DFT results

Al2AuCuSe4 [No. 82] by PBEsol => θD^el 230.0 K
β-N4Sn3 by MVS => CBM effective mass 0.16 m0
Br6In2Ra [No. 146] by rVV10 => elastic stiffness constant C33 19.66 GPa, elastic stiffness constant C44 4.93 GPa, Poisson's ratio νH in the Hill approximation 0.364
CaCu2Pb2Sc [No. 164] by LDA => lowest optical phonon frequency at Γ (imaginary shown as negative) 60.55 cm^-1
AgCsMgSe2 [No. 67] by SevenNet-0 (machine-learned potential) => lowest optical phonon frequency at Γ (imaginary shown as negative) 22.91 cm^-1
O4Pb3 [No. 55], uniaxial [010] strain of +4.5% by PBEsol => lowest optical phonon frequency at Γ (imaginary shown as negative) 28.70 cm^-1, mean clamped-ion dielectric constant 6.820, n_avg (long-wavelength limit, mean over directions) 2.611; vs measured: unstrained O4Pb3 (P42/mbc): refractive index 2.42 (at 589 nm)
MgTe [No. 225] by PBEsol (remark: without LO-TO splitting) => highest Γ-point phonon frequency 158 cm^-1; vs measured: MgTe (phase not stated): zone-centre TO phonon 235 cm⁻¹ (300 K, Raman spectroscopy)
Ru6TaTi [No. 123] by PBEsol => bulk elastic modulus 289 GPa
MoPdSe4 [No. 14] by AM05 (remark: doubtful: it includes the strain energy of another functional's geometry) => formation energy per atom -0.30 eV per atom
CdO6Sn2Zn [No. 146] by r2SCAN => CBM effective mass 0.20 m0
Cd3HgS2Se2 [No. 160] by Stillinger-Weber (force field) => atomic volume 26.3 A^3/atom
SrFI [P4/nmm] by AM05 => formation energy per atom -3.01 eV per atom
RbCoF6 [R-3m] by HSEsol => net spin moment 0.25 μ_B/atom
AlAsGaN [No. 31] by HSE06 => atomic volume 15.6 A^3/atom
C4O6 [P21/c] by GW (G0W0 from HSE06) => calculated direct band gap 6.699 eV
Cu4MgP2 [No. 136], -1.6% (001) biaxial strain by SevenNet-0 (machine-learned potential) => atomic volume 13.3 A^3/atom